First-principles data

ωB97M-V without VV10//ωB97X-D3(BJ) run on gaseous CH2OH, name: hydroxymethyl radical finished: magnitude of the dipole moment = 1.49 D